DFT results

| compound | space group | system | method | remark | result |
|---|---|---|---|---|---|
| β1-Cu3Al | Fm-3m | Si substituting for Al, 1 in 8 | HSE | - | near-Fermi-level density of states (DOS, window half-width ≈ 0.4 eV) 0.229 states/eV per atom |
| Zr₂C | C2/m | S_C, 1 in every 12 substituted | HSEsol | - | near-Fermi-level density of states (DOS, window half-width ≈ 0.4 eV) 0.483 states/eV per atom |
| Co₆Ti₂B | Fm3̄m | - | r2SCAN+rVV10 | doubtful | near-Fermi-level density of states (DOS, window half-width ≈ 0.4 eV) 0.364 states/eV per atom; degree of spin polarisation around EF -49.41 %; highest spin moment of any atom 0.790 Bohr magnetons |
| Pt₆CrNb | P4/mmm | neutral Hᵢ, 32 atoms/cell | r²SCAN | - | near-Fermi-level density of states (DOS, window half-width ≈ 0.4 eV) 0.640 states/eV per atom; degree of spin polarisation around EF 46.12 %; total spin magnetic moment of the cell 15.29 Bohr magnetons; highest spin moment of any atom 3.577 Bohr magnetons |
| Zr₂Hf₃S₆Te₄ | P1 | neutral V_S (site 4 of 6), 30 atoms/cell | BEEF-vdW | - | near-Fermi-level density of states (DOS, window half-width ≈ 0.4 eV) 0.397 states/eV per atom |
| CoAgCu5 | P1 | - | HSE | - | near-Fermi-level density of states (DOS, window half-width ≈ 0.4 eV) 0.244 states/eV per atom; highest spin moment of any atom 2.018 Bohr magnetons |
| Sn₃In₅Au₄ | Cm | Cd_In (site 3 of 5), 1 in every 15 substituted | GGA-PBEsol | - | near-Fermi-level density of states (DOS, window half-width ≈ 0.4 eV) 0.341 states/eV per atom |
| Ga₃AlIr₄Ba₈ | R3m | - | HSE12s | - | near-Fermi-level density of states (DOS, window half-width ≈ 0.4 eV) 0.825 states/eV per atom; alloy formation enthalpy from the R3m parent compounds Ba₂IrAl and Ba₂IrGa -0.595 meV per atom |